We ran r2SCAN+rVV10 on a neutral S vacancy (site 1 of 8) in NbW2SnS8 (space group P3m1) (36-atom cell) and found that its average outward displacement of the defect's nearest neighbors is 0.011 Å and its largest host-atom relaxation distance is 0.117 Å. When the neutral indium vacancy (V_In) in orthorhombic InZnNO (space group Pca21, orthorhombic) (periodic cell with 32 atoms) is calculated with r2SCAN, the average outward displacement of the defect's nearest neighbors is 0.221 Å and the largest host-atom relaxation distance is 0.269 Å.